Calculated properties

r2SCANh gives Cs₂CdGe₄ [F4̄3m] a theoretical minimum direct band gap of 1.62 eV, a density ρ of 4.92 g/cm^3 and a ΔE vs. competing phases of 60 meV per atom.

vdW-DF-cx gives KSbTeSe [P2₁/m] a net magnetization of 0.00 Bohr magnetons per atom.

r2SCAN meta-GGA gives BaBe(BF₄)F₃ [P2₁] a theoretical Eg of 8.64 eV.

r2SCAN meta-GGA predicts that NaCaNb₃W₃O₁₈ [P3̄m1] has a net magnetization of 0.00 Bohr magnetons per atom.

r2SCAN+rVV10 gives HBO₂ [P2₁2₁2₁] a ΔEf of -1.98 eV atom⁻¹. In the lab, HBO2 (phase not stated) shows a formation enthalpy of -804.6 kJ/mol (298 K).

the RPA on formation and cohesion (on r2SCAN's orbitals) gives IrIn₂ [Fm3̄m] a RPA cohesive energy of 4.28 eV atom⁻¹.

r2SCAN meta-GGA gives SrIn2WTe6 [P1] an average volume per atom of 34.7 Å^3/atom.

r2SCAN meta-GGA gives Fe₄Co₃Ni [Im3̄m] a shear modulus of elasticity of 89 GPa and a Young's modulus E of 231 GPa.

r2SCAN+rVV10 gives SrGa₂BiAs [P2₁/m] a bulk elastic modulus of 49 GPa.

r2SCAN meta-GGA gives FeAlGe₂ [Cmce] a net magnetization of 0.00 Bohr magnetons per atom.

r2SCAN+rVV10 predicts that Al(H2PO4)3 [R3c] has a shear modulus of elasticity of 26 GPa and a Young's modulus E of 58 GPa.

r2SCAN meta-GGA predicts that MnSi₂ [Cmce] has a shear modulus of elasticity of 111 GPa and a Young's modulus E of 265 GPa.

HSE06+D3 predicts that KSiC₁₁NF₆ [Pm] has a Heyd–Scuseria–Ernzerhof (HSE06) bulk modulus B of 106 GPa, a G_HSE06 of 61 GPa and a Young's modulus calculated with HSE06 of 153 GPa.

r2SCAN meta-GGA gives HoNbO₄ [P2/c] (remark: 4f moments left out) a net magnetization of 0.00 Bohr magnetons per atom.

r2SCAN meta-GGA predicts that In₂B [P2₁/m] has a density ρ of 6.50 g/cm^3, an energy of cohesion of 3.59 eV atom⁻¹ and a total DOS at the Fermi energy of 0.31 per eV per atom.

GW (G0W0@r2SCAN) gives CaLa₂Te₄ [I4̄2d] (start: r²SCAN) a theoretical Eg of 2.29 eV.

r2SCAN meta-GGA gives La₅CuTi₂O₇S₅ [Pmm2] (remark: the magnetic order is undecided) a largest atom-resolved magnetic moment of 0.23 Bohr magnetons, a saturation magnetization of 0.01 T and a spin polarization ratio at the Fermi energy (absolute value) of 18 %.

r2SCAN+rVV10 predicts that Bi₂Mg₈Te₅ [C2] has a bulk elastic modulus of 36 GPa.

r2SCAN meta-GGA predicts that InWO [P3̄] has an average volume per atom of 16.9 Å^3/atom.

r2SCAN meta-GGA predicts that BaAu₃GaS₄ [C2/c] has an average volume per atom of 26.6 Å^3/atom.

optB86b-vdW gives KBiTe [R3̄m] a density ρ of 4.62 g/cm^3, a ΔE vs. competing phases of 164 meV per atom and a total DOS at the Fermi energy of 0.01 per eV per atom.

r2SCAN meta-GGA gives Co₈Ni₅ [R3̄m] a shear modulus of elasticity of 60 GPa and a Young's modulus E of 165 GPa.

HSE06 hybrid DFT predicts that ZnZrN2 [P63mc] has a theoretical minimum direct band gap of 3.71 eV and a theoretical Eg^SOC of 2.97 eV.

r2SCAN+rVV10 gives Fe₂SBr₂ [Cmc2₁] a density ρ of 4.18 g/cm^3, a ΔE vs. competing phases of 63 meV per atom and an energy of cohesion of 3.75 eV atom⁻¹.

r2SCAN+rVV10 gives KFe₂Se₃ [Cmcm] a density ρ of 4.29 g/cm^3, a ΔE vs. competing phases of -25 meV per atom and an energy of cohesion of 3.90 eV atom⁻¹.

r2SCAN meta-GGA predicts that NbRuIn2Sn3 [Pmmm] has a ΔEf of 0.07 eV atom⁻¹.

r2SCAN+rVV10 gives Ti₂SnSe₆ [P3̄1m] a bulk elastic modulus of 34 GPa.

r2SCAN+U gives Sr₂YMnO₅ [Pmma] a density ρ of 5.29 g/cm^3 and a ΔE vs. competing phases of 120 meV per atom.

HSE06 hybrid DFT predicts that BaSc₂Se₄ [P2/m] has a theoretical Eg of 1.55 eV.

r2SCAN meta-GGA gives the (010) surface of LiSi2N3 [Cmc21] a surface energy per unit area of 2.12 J/m^2.

r2SCAN meta-GGA gives the (211) surface plane of Fe₃Ni [P4/mmm] a surface energy per unit area of 2.54 J/m^2.

r2SCAN+rVV10 predicts that AuGaHfO₃ [P2₁/c] has a net magnetization of 0.00 Bohr magnetons per atom.